DFT results

Formula; Space group; System; Method; Remark; Result; experiment
(20-1) Mn2CrSe6 surface; C2/m, monoclinic; terminated by 3 Se over Mn2Cr; r2SCAN+rVV10; -; "sphere-integrated magnetic moment of the topmost manganese atoms 3.22 Bohr magnetons; sphere-integrated magnetic moment of the topmost chromium atoms 2.77 Bohr magnetons"; -
(112) Sr2MgGa7 surface; P-4m2, tetragonal; terminated by 2 Ga over Sr2MgGa3; r2SCAN; -; surface energy γ 0.76 J/m²; -
(110) Zr3P surface; P42/n, tetragonal; terminated by 2 Zr over ZrP; r2SCAN; -; WF 3.09 eV; -
zinc-blende CdS; F-43m; F on S's site; DD-RSH-CAM; further charges may be stable; "trap level E_t − E_v (+/0) 2.66 eV; trap depth E_c − E_t (+/0) 0.03 eV"; CdS (P63mc): defect level below the conduction band = 35 meV (for F, donor, S site), defect level below the conduction band = 35.1 meV (for F, donor)